Simulation summary

corundum (aluminum oxide), Zr_Al-C_Al, charge +1, spin 1/2, about C3 symmetry, nucleus: Zr with 6 O at 2.00 to 2.10 Å, part of the defect, 3.07 Å from the atom with the most spin / DD-PBE0 on HSE06 geometries (remark: this charge is never the stable one) / ⁹¹Zr quadrupole coupling constant CQ: -24.5 MHz / site spin magnetisation (Voronoi-cell integration): 0.006 electrons
amorphous InGaZnO4 generated with a cooling rate of 3 K/ps, O atom (bonded to 2 In and 2 Ga; 2.73 Å from the defect) at an O vacancy holding one H (charge -1; as H on metal; the missing O was bonded to 3 Ga; nearest metals Ga at 1.7 Å, Ga at 2.0 Å, Ga at 2.2 Å, Ga at 3.0 Å and Zn at 3.3 Å) / LAK on r2SCAN geometries (remark: such values missed their lab check; a learned potential made the glass; metals trap two of the electrons, and in HSE06 such forms are almost never as stable as charge +1) / ¹⁷O QCC (C_Q): 4.12 MHz
gas-phase formation of SiI3CH3 and CH4 from SiI2(CH3)2 and HI by protonolysis / transition-state theory with Eckart tunneling on PBE0-D3(BJ)//ωB97X-D3(BJ) (remark: the same calculation in ωB97M-V missed its lab check on rates) / log₁₀ of the rate coefficient in cm³ molecule⁻¹ s⁻¹ at 100 °C in the high-pressure limit: -37.5 / log₁₀ of the rate coefficient in cm³ molecule⁻¹ s⁻¹ at 200 °C in the high-pressure limit: -32.5 / log₁₀ of the rate coefficient in cm³ molecule⁻¹ s⁻¹ at 300 °C in the high-pressure limit: -29.2 / log₁₀ of the rate coefficient in cm³ molecule⁻¹ s⁻¹ at 400 °C in the high-pressure limit: -26.8
zinc-blende InP (F-43m), Be on In's site next to P on In's site, charge -1, Cs symmetry / RPBE at r2SCAN's lattice (remark: further local modes may be missing; the cell may be too small) / Be–P separation averaged over 4 neighbours of the defect's beryllium atom (64-site supercell, single-k-point sampling): 2.219 angstrom / average distance between the defect P atom and 3 neighboring P atoms (64-site supercell, single k-point): 2.346 angstrom
freestanding (001)-oriented ZrO2 thin film 6 cation layers thick, cut from the ferroelectric orthorhombic Pca2_1 phase, polar axis [001], (1×2) surface cell of 53 Å² with 2 × (OH⁻ adsorbed on the P+ surface, H⁺ on the P− surface) and 1 Zn_Zr + 1 V_O, dopants at the slab center / LDA on r2SCAN+rVV10 geometries (remark: not checked against measurements; the doped film is only metastable; includes a rearrangement of a face) / Zn solution energy with wurtzite ZnO as source and monoclinic ZrO2 as sink: 0.927 eV per Zn
wurtzite GaN (P63mc), interstitial Ru, charge +1, spin 1/2, about Cs symmetry, nucleus: Ga with 4 N at 1.83 to 2.08 Å and 1 Ru at 2.28 Å, 2.28 Å from the atom with the most spin / HSE (remark: this charge is never the stable one; the isotropic part lacks core polarization) / smallest-magnitude principal value of the ⁶⁹Ga hyperfine tensor: -39.3 MHz / intermediate-magnitude principal value of the ⁶⁹Ga hyperfine tensor: -41.4 MHz / principal value of A(⁶⁹Ga) with the greatest magnitude: -43.0 MHz
zinc-blende gallium arsenide (F-43m), Si_As-O_As, charge -1, spin 1/2, about C1 symmetry, nucleus: Si with 4 Ga at 2.37 to 2.42 Å, part of the defect, 4.53 Å from the atom with the most spin / DD-PBE0 on HSE06 geometries (remark: this charge is never the stable one; rough, as it's sensitive to the k-mesh; the isotropic part lacks core polarization) / ²⁹Si a_iso: -4.40 MHz / A_dip(²⁹Si) (A∥ = A_iso + 2A_dip): -1.07 MHz
cubic Y2O3 (Ia-3), Si on Y's site next to a vacancy of O, charge +2, spin 1/2, on the Y site with 6 O at a mean 2.28 Å, about C1 symmetry, nucleus: Y with 5 O at 2.19 to 2.41 Å, 4.08 Å from the atom with the most spin / PBEsol on HSE06 geometries (remark: hardly checked against measurements for such a metal; the orbital term is left out, and may be large; the isotropic part lacks core polarization) / ⁸⁹Y isotropic hyperfine coupling constant: -81.0 MHz / A_dip(⁸⁹Y) (A∥ = A_iso + 2A_dip): -4.71 MHz
a 2-atom Ti cluster on bare β-Si3N4(0001), lowest form found, including any reaction with the surface / r2SCAN+rVV10 (remark: it reacts with the surface, and a lower structure may well be missing; the surface is metastable, as it has a lower form) / minimum Ti–Ti distance within the cluster: 2.75 angstrom / nearest-neighbour distance to surface N: 1.88 angstrom / qB(cluster): 3.50 e / Hirshfeld net spin population N↑ − N↓ of the cluster: 1.5 μB
Ga vacancy near the interface of an Al2SiO5 layer on a GaN(0001) substrate, 6.1 Å inside GaN from its Ga-polar (0001) interface with Al2SiO5 (interface 1), bonded to 4 N / HSE (remark: one site in one model; a metastable level; a broken-symmetry spin state; this method missed its lab check) / defect transition level above the valence band of GaN for charge +1 → 0, without lattice relaxation after the transition: 1.09 eV / E_rel (q: +1 → 0, after the vertical transition): 0.41 eV / defect transition level above the valence band of GaN for charge 0 → +1, without lattice relaxation after the transition: 0.16 eV / E_rel (q: 0 → +1, after the vertical transition): 0.53 eV / ΔQ (+1/0): 1.9 amu^½ Å
initially bare rutile TiO2(110), after replacing 2.6 O per nm² by S, reaction O(surface) + 1/2 S2(g) → S(surface) + 1/2 O2(g), cell area 1.15 nm² / r2SCAN+rVV10 (remark: not checked against measurements; sensitive to the slab's thickness) / mean energy of reaction for building up this coverage from zero: 2.31 eV
amorphous indium gallium zinc oxide with an atomic ratio of In:Ga:Zn = 3:1:1, O atom (bonded to 3 In; 3.68 Å from the defect) at interstitial H (charge -1; as a hydroxyl; nearest metals Zn at 2.4 Å, In at 2.6 Å, Ga at 2.6 Å, In at 2.7 Å and In at 2.9 Å) / r²SCAN (remark: such values missed their lab check; a learned potential made the glass; metals trap two of the electrons, and in HSE06 such forms are almost never as stable as charge +1; includes a lasting rearrangement of the glass) / ¹⁷O QCC (C_Q): 4.63 MHz / EFG tensor asymmetry: 0.34